Simulation summary

GeHf$_4$InN$_2$ in P-6m2, No. 187 / GGA-PBEsol / compression modulus: 167 GPa
RbFeF6 in R-3m / B3LYP / compression modulus: 13 GPa
AgAl$_6$Au$_3$Sr$_2$ in P-6m2, No. 187 / PET-OMAD-S (machine-learned potential) / compression modulus: 81 GPa
InNV$_2$ in P6$_3$/mmc, No. 194 / GGA-PBEsol / compression modulus: 172 GPa